Calculated properties

2×1 Si(001) surface (clean except at the reaction site), band of the C-H stretch of CH bonded to three Si (one mode per cell) at the reacting site before the step Cl* + H* → HCl(g) (at the two atoms of one dimer (Si-Cl and C-H)), cell covering 2.4 square nanometres by rev-vdW-DF2 -> bond length averaged over the stretching bonds 1.110 Å
α-quartz SiO2(0001) with 9.7 geminal silanols per nm², etch step (*O)SiF3 + HF(g) + MeOH(g) → *OH + CH3OH(g) + SiF4(g) (HF breaking the last Si-O back bond, with MeOH as the proton's relay; once the site has reacted with 1 HF), 1.44 nm² cell by HSE06-D3(BJ)//r²SCAN+rVV10 (remark: r2SCAN+rVV10 missed its lab check on barriers) -> activation barrier relative to the adsorbed reactants 1.32 eV, relative TS energy (separated reactants = 0) 0.02 eV, E(TS) − E(adsorbed products) 0.77 eV, max(E_later − E_earlier) over all pairs of states on the reaction pathway, desorption included 1.32 eV
the reaction Ru(CH2CHCHCH2)(CO)3* → Ru(CH2CHCHCH2)(CO)2* + CO* on Ru(0001) precovered with 10.1 H per nm², 1.59 nm² cell by rev-vdW-DF2 (remark: this method missed its lab check on clean surfaces' barriers; the search may have missed a lower arrangement of the layer) -> saddle-point energy with respect to the gaseous reactant -3.05 eV, TS energy shift, covered minus clean surface, gas-referenced 0.48 eV
tetragonal (P42/nmc) HfO2:Lu with Lu at a cation-site fraction of 6.25% and compensating V_O at an O-site fraction of 1.56%, polar-phase (111) in-plane lattice, ε∥ = 0%, this phase in its lowest-energy epitaxial orientation, single quasirandom Hf30Lu2O63 supercell by r2SCAN (remark: the same calculation in r2SCAN+rVV10 missed its lab check; the tetragonal cell is distorted, and is tetragonal only on average) -> tr(ε^S)/3 (static, relative) 43.2, static permittivity normal to the film at fixed strain, with its fourfold axis at about 55° to the film's normal 39.8, smallest principal value of εr^S (static) 19.2, intermediate principal clamped static permittivity ε^S 45.4, maximum principal static dielectric constant, strain-clamped 65.1
baddeleyite (ZrO2), Ga substituting for Zr, net magnetization 2 μB (q = +1), 1 μB (q = 0), metastable geometry for q = +1 by DD-r²SCAN + one-dimensional multiphonon theory with HSE06 coupling (remark: the same atoms are lower as another defect; the host also self-traps holes; from an extrapolated curve; near or past the s-wave limit, so it only shows fast capture; such values missed their lab check badly, and real capture can be far faster) -> direct NMP hole capture cross section, 300 K, charge state 0 8.7e-14 cm²
V_O near the a-SiO2/a-InGaZnO4 interface, 0.8 Å into the amorphous InGaZnO4 from interface 1, total charge +2, reaction: among the atoms of H in the O vacancy + H on a nearby anion, a step that breaks Zn-O, Zn-O, O-H and Si-H and forms Ga-O, Zn-O, Zn-O, O-H and Si-H by HISS (remark: one path at one site in one model; a more direct path may be much lower; may include a change elsewhere in the stack; only one step of a longer route, starting from an intermediate; not checked against measurements) -> backward barrier 1.04 eV
GaN, defect pair of Ge substituting for Ga and Al substituting for Ga, charge +1, atom: Ge with 4 N at 1.88 to 1.89 Å, part of the defect by PBEsol ΔSCF on r²SCAN geometries (remark: such values missed their lab check) -> ΔEB(Ge 2p) relative to Ge_Ga (q = +1) 0.00 eV
ferroelectric orthorhombic HfO2, defect pair of H in an interstitial position and C substituting for O, charge 0, spin 1/2, on the O site with 3 Hf at a mean 2.10 Å, about C1 symmetry, nucleus: C with 1 H at 1.10 Å and 3 Hf at 2.14 to 2.29 Å, part of the defect and with the most spin by r²SCAN on HSE06 geometries (remark: this charge is never the stable one; the electron may be partly the host's own) -> spin-up minus spin-down electron count in the atom's Voronoi cell 0.647 electrons
β-Si3N4(0001) slab whose surface carries 6.0 F atoms and 6.0 NH species per nm², ligand transfer F* + Si(CH3)3(NMe2) → NMe2* + SiF(CH3)3, which hands NMe2 to a top Si atom (originally bonded to 3 N and 1 F), simulation cell with a 1.50 nm² cross-section parallel to the surface by ωB97M-V//r²SCAN+rVV10 with a CCSD(T) cluster correction (remark: not checked against measurements) -> E_ads before reaction (negative = bound) -0.56 eV, overall reaction energy, separated reactants to separated products -0.17 eV, reaction energy with products still adsorbed, relative to the separated reactants -0.72 eV, reaction energy of the product desorption step 0.55 eV
hydroxylated α-Al2O3(0001), with 15.3 bridging OH per nm², reaction O-H* + TiBr4 → O-TiBr3* + HBr (first ligand exchange), calculated in a cell of 1.37 square nanometers by r²SCAN+rVV10 -> calculated pre-reaction bandgap of the thin slab with surface states included 4.97 eV, calculated thin-slab band gap including surface states after the reaction and removal of any gaseous product 2.48 eV
a free-standing (-111) film of 6 cation layers cut from monoclinic (P21/c) ZrO2, with 2 H2O taken up on each face, doped with 1 Ge for Zr per 44 Å² cell, dopants in the outermost cation layer by PBEsol on r²SCAN+rVV10 geometries (remark: not checked against measurements; sensitive to the arrangement of H) -> Δ(E_vac,near − E_vac,far) on doping (faces near to and far from the dopants) -0.44 eV
orthorhombic TiSi [Pnma], migration of the Al interstitial, setting with b shortest and a longest by r2SCAN -> Bader charge of Al in the lowest-energy configuration 1.04 e, local magnetic moment on Al in the most stable configuration 0 μB, relaxation volume Ω_rel of the lowest-energy state 21.2 Å³, shortest Al–Si interatomic distance in the most stable configuration 2.35 Å, shortest Al–Ti interatomic distance in the most stable configuration 2.62 Å